Simulation summary

PdNi₃ (space group C2/m) | PBEsol+DMFT | largest long-lived d-shell local moment in the paramagnetic state 0.446 Bohr magnetons | highest instantaneous on-site magnetic moment of the d electrons 1.045 Bohr magnetons | m*/m_band 2.607
MgRh₂Si (space group Cmcm) | DFT-HSE06 | D(E) averaged from about 0.4 eV below to about 0.4 eV above EF 0.358 states/eV per atom